Computed values

| compound | system | theory | remark | nuclear quadrupole coupling constant C_Q of ¹⁷O [MHz] | asymmetry parameter of the nuclear quadrupole interaction |
|---|---|---|---|---|---|
| amorphous form of InGaZnO$_{4}$ | O atom (bonded to 2 In and 1 Zn; 2.86 Å from the defect) at an O vacancy (charge +2; the missing O was bonded to 1 In, 1 Ga and 1 Zn; nearest metals Zn at 2.0 Å, Ga at 2.3 Å, In at 2.5 Å, Ga at 3.1 Å and Ga at 3.3 Å) | r2SCAN meta-GGA | such values missed their lab check; a learned potential made the glass | 4.74 | 0.26 |